r2SCAN predicts that cubic BAs (F$\bar{4}$3m, cubic) has a density of 5.20 g/cm³, an energy above competing phases of 19 meV/atom and a cohesive energy of 4.63 eV/atom. As measured, it has a density of 5.22 g/cm³.
r2SCAN gives Th$_{3}$Si$_{2}$ (P4/mbm, tetragonal) a density of 9.71 g/cm³, an energy above competing phases of -53 meV/atom, a cohesive energy of 6.11 eV/atom and a states at Fermi level of 0.81 per eV per atom. Measurements on it find a density of 9.79 g/cm³ (X-ray).